Computed values

Cu2CoPt (space group R3m, #160) was studied in SevenNet-l3i5 (machine-learned potential), where its Hill shear modulus equals 63.98 GPa, its isotropic Young's modulus in the Voigt–Reuss–Hill (VRH) scheme equals 171.4 GPa, its single-crystal elastic constant C11 equals 309.5 GPa, its single-crystal elastic constant C12 equals 149.1 GPa, its single-crystal elastic constant C13 equals 98.16 GPa and its single-crystal elastic constant C33 equals 296.4 GPa.
TiPbO2Se (space group P4/mmm, #123) (lattice fixed to that of PbTiO2S) was studied in LDA, where its lowest optical phonon frequency at Γ (imaginary shown as negative) equals -210.2 cm⁻¹.
ZrCoAuIn (space group P4mm) was studied in GGA-PBE, where its crystallographic density D_x equals 10.55 g/cm3, its average distance from each atom to its closest neighbor equals 2.788 Å, its cell parameter a equals 3.283 Å, its length of lattice vector c equals 6.742 Å and its mean distance d_avg of the 9 nearest atoms from the Co site equals 2.813 Å.
Within LDA, TiSi (space group F-43m) is found to have a volume of 22.7 Å^3/atom.
InGa3Al2P6 (space group Pm) (+1.5% uniaxial strain along [010]) was studied in HSE06@PBE, where its theoretical energy band gap equals 2.23 eV.
PtZrGe (space group F-43m, #216) was studied in GGA-PBE, where its E_form equals -1.01 eV atom⁻¹.
Within LDA, Ni2SiO4 (space group Fd-3m) (no spin) is found to have a theoretical energy band gap of 0.00 eV.
Within EAM (force field), Co8Ta3Ti (space group P-4m2, #115) ((001) biaxial strain, ε_∥ = -3%, ε_⊥ = 0) is found to have an energy difference ΔE with respect to the unstrained lattice of 31.91 meV per atom and a mean in-plane stress σ_∥ (positive = tensile) of -13.90 GPa.